Simulation summary

trigonal CdHg2Te3 (P3m1) was studied in PBE0 (remark: doubtful: the run may have ended in a false, metastable or unconverged electronic or spin state), where its calculated direct band gap equals 0.331 eV.

Within HSEsol, Sr2CaO3 (P-3m1) (-2.4% biaxial strain in the (0001) plane) is found to have a calculated direct band gap of 4.926 eV.

Within GFN1-xTB (tight binding), an isolated sheet of PtSe2 (platinum diselenide) is found to have a calculated direct band gap of 1.244 eV.

orthorhombic CsFeS2 (Immm) (+3% biaxial strain in the (001) plane) was studied in B3LYP, where its calculated direct band gap equals 3.002 eV and its maximum atom-resolved spin moment equals 3.497 Bohr magnetons.

Within HSE06@PBE, orthorhombic ordered W0.5Mo0.5O3 (Pmm2) is found to have a calculated direct band gap of 2.217 eV.

Within HSE06@PBE, orthorhombic ordered Sn0.125Si0.875 (Amm2) (remark: doubtful: the step to a band edge, which was taken from another method's bands, may not hold here) is found to have a calculated direct band gap of 0.824 eV.

cubic perovskite cesium cadmium fluoride (Pm-3m) (-1% biaxial strain in the (001) plane) was studied in r²SCAN, where its calculated direct band gap equals 5.330 eV.

Within r²SCAN, rhombohedral BiSb (bismuth antimonide) (R3m) (remark: doubtful: the gap is so narrow that the bands may be crossed or inverted) is found to have a calculated direct band gap of 0.475 eV.

Within LDA, rhombohedral Ba2NCl (R-3m) is found to have a calculated direct band gap of 0.943 eV.

orthorhombic Al2Sc2InGa2N7 (Imm2) was studied in LAK, where its calculated direct band gap equals 2.241 eV.

Within GGA-PBE, rhombohedral Ga2LuAlO6 (R3) (+1% uniaxial strain along [0001]) is found to have a calculated direct band gap of 3.454 eV.

In experiments on unstrained SiC (cubic, F-43m), the smallest direct gap is 6.0 eV (300 K). 4H-silicon carbide (+4.5% biaxial strain in the (0001) plane) was studied in GW (G0W0 from PBEsol), where its calculated direct band gap equals 3.937 eV.

Within RPBE, rhombohedral Cu3NbSe3S (R3m) (+1% biaxial strain in the (11-20) plane) is found to have a calculated direct band gap of 1.875 eV.

sanmartinite (zinc tungstate) (+4.5% shear strain between [100] and [010]) was studied in HSE06@PBE, where its calculated direct band gap equals 4.729 eV.

trigonal GeSc4Te7 (P-3m1) was studied in HSE06, where its calculated direct band gap equals 1.801 eV.

Measurements on unstrained MgTe (β, wurtzite, P63mc) find a band gap of 3.49 eV (direct). wurtzite MgTe (P63mc) (+1.6% uniaxial strain along [0001]) was studied in HSE06@PBE, where its calculated direct band gap equals 3.054 eV.

trigonal LaLuAl2O6 (P-3m1) (at 12 GPa) was studied in PBE0@PBE, where its calculated direct band gap equals 6.728 eV.

hexagonal ordered Al0.5Ga0.5N (P-6m2) was studied in GW (G0W0 from PBE), where its calculated direct band gap equals 3.067 eV.

Within GGA-PBE, rhombohedral Mg3ScGaO6 (R3m) is found to have a calculated direct band gap of 2.684 eV.

Within vdW-DF-cx, rhombohedral Mg5Zn3SSe7 (R3m) is found to have a calculated direct band gap of 1.704 eV.

When unstrained ZnS (zincblende, F-43m) is measured, the band gap is 3.8 eV (direct). Within r²SCAN, trigonal ZnS (zinc sulfide) (P3m1) (+1.6% uniaxial strain along [1-100]) is found to have a calculated direct band gap of 2.661 eV.

Within HSE06@PBE, rhombohedral ordered Ge0.75Si0.25O2 (R-3) (+2.4% biaxial strain in the (0001) plane) is found to have a calculated direct band gap of 2.789 eV.

monoclinic Ga7AlP3As5 (Cm) was studied in WC, where its calculated direct band gap equals 0.873 eV.

SiGeO4 (Cmmm) was studied in GW (G0W0 from PBE), where its calculated direct band gap equals 5.023 eV.